DFT results

A pair of substitutional ruthenium (replacing copper) and interstitial nitrogen atoms in Cu [Fm-3m] (108-site cell, d_pair = 4.08 Å, 1 host neighbor in common, CN(N–Cu) = 6) was studied in r²SCAN (remark: not checked against measurements; may not be converged with the k-mesh), where its E_bind (> 0 attractive, < 0 repulsive) equals 0.018 eV.